Calculated properties

crystal	symmetry	case	theory	remark	ΔP_min, lowest principal value of the transition-state elastic dipole tensor less the orientational average of the ground-state one (P > 0 for expansion) [eV]	middle principal value of the elastic dipole difference between the transition state and the orientational average of the ground state, positive for expansion [eV]	maximum eigenvalue of the elastic dipole difference P_saddle − ⟨Pgs⟩, with ⟨ ⟩ the average over orientations (positive = expansive) [eV]
4H-carborundum	-	V(Si)-mediated Sb(Si) diffusion, path: the lowest for long-range travel within one plane, charge +1	r2SCAN	a rival form or path lies close; the supercell may bias an open shell's anisotropy; not checked against measurements	5.8	9.3	33.1
alpha-Al2O3	R-3c	Cu migration by the interstitial mechanism, path: the lowest for long-range travel within one plane, charge +1	r2SCAN	not checked against measurements	2.2	5.9	11.6
m-hafnium dioxide	-	V(Hf)-mediated Ti(Hf) diffusion, path: the lowest for long-range travel along one line, charge -4	HSE06	a rival form or path lies close; not checked against measurements	-3.1	7.9	12.4
gallium(III) nitride	-	H interstitial migration, path: the lowest for long-range travel within one plane, charge +1	PBEsol	a rival form or path lies close; not checked against measurements	-10.5	-4.7	-0.5
elemental silicon	-	H interstitial migration, path: the lowest for long-range travel, charge +1	HSE06	the same calculation in r2SCAN missed its lab check	-4.1	-3.6	-1.9
metallic rhodium	-	V(Rh)-mediated Pt(Rh) diffusion, path: the lowest for long-range travel	RPBE	a rival form or path lies close; the same calculation in PBEsol missed its lab check	-0.5	2.1	12.6
copper	-	V(Cu)-mediated In(Cu) diffusion, path: the lowest for long-range travel	PBEsol	this method missed its lab check	-1.2	0.5	6.1
iridium	-	V(Ir)-mediated Ta(Ir) diffusion, path: the lowest for long-range travel	r2SCAN	a rival form or path lies close; the same calculation in PBEsol missed its lab check	-4.0	7.2	21.2
rutile germanium oxide	P42/mnm	F interstitial migration, path: the lowest for long-range travel along one line, charge -1	r2SCAN	a rival form or path lies close; not checked against measurements	-1.9	2.1	6.0
hafnium zirconate	Pc	H interstitial migration, an ordered alloy, path: the lowest for long-range travel along one line, charge -1	HSE06	a rival form or path lies close; not checked against measurements	-13.7	-2.0	7.8
gallium(III) arsenide	-	Li interstitial migration, path: the lowest for long-range travel, charge +1	r2SCAN	a rival form or path lies close; this method missed its lab check	-0.5	1.9	1.9
beta-gallia	C2/m	Ni interstitial migration, path: the lowest for long-range travel along one line, charge +1	r2SCAN	a rival form or path lies close; the supercell may bias an open shell's anisotropy; not checked against measurements	-4.6	-0.7	3.6
rock-salt TiN	Fm-3m	W migration by the vacancy mechanism, path: the lowest for long-range travel, on Ti's site, paired with a vacancy of Ti	PBEsol	a rival form or path lies close; not checked against measurements	-0.4	8.7	31.5
wurtzite AlN	P63mc	La migration by the vacancy mechanism, path: the lowest for long-range travel within one plane, on Al's site, paired with a vacancy of Al, charge -3	HSE06	not checked against measurements	-8.2	-4.5	16.9
hexagonal La2O3	P-3m1	Ar migration by the interstitial mechanism, path: the lowest for long-range travel within one plane, charge 0	r2SCAN	a rival form or path lies close; not checked against measurements	-2.1	7.4	27.8
monoclinic ZrO2	P21/c	Ti migration by the vacancy mechanism, path: the lowest for long-range travel along one line, on Zr's site, paired with a vacancy of Zr, charge -4	r2SCAN	a rival form or path lies close; not checked against measurements	-6.0	4.7	9.4
platinum	-	F interstitial migration, path: the lowest for long-range travel	RPBE	the same calculation in PBEsol missed its lab check	-3.8	0.6	7.6
magnesia	-	N interstitial migration, path: the lowest for long-range travel, charge +1	PBEsol	the supercell may bias an open shell's anisotropy; not checked against measurements	-6.8	-1.6	8.6
sinoite (disilicon dinitride oxide)	-	Ge interstitial migration, path: the lowest for long-range travel along one line, charge +2	HSE06	not checked against measurements	-1.2	-1.2	9.6
quartz (silicon dioxide)	P3221	Ca interstitial migration, path: the lowest for long-range travel along one line, charge +2	HSE06	not checked against measurements	-2.7	-0.8	3.3
niobium metal	-	V(Nb)-mediated Al(Nb) diffusion, path: the lowest for long-range travel	RPBE	a rival form or path lies close; an unconfirmed saddle; the same calculation in PBEsol missed its lab check	-1.6	3.5	3.5